According to r2SCAN meta-GGA, Tb3WO6(BO3) (P63) has a mean phonon frequency ⟨ω⟩ for Tb atoms of 136 cm-1, a mean phonon frequency ⟨ω⟩ for W atoms of 203 cm-1, a mean phonon frequency ⟨ω⟩ for B atoms of 922 cm-1 and a mean phonon frequency ⟨ω⟩ for O atoms of 468 cm-1.